| Formula | Space group | System | Functional | Result |
|---|---|---|---|---|
| Si$_{2}$VZr | No. 31 | - | LDA | volume per atom 14.8 Å³ per atom |
| Br$_{2}$Cu$_{3}$O$_{4}$Sr$_{2}$ | No. 139 | -0.5% [001] uniaxial strain | r²SCAN | calculated energy gap 0.00 eV |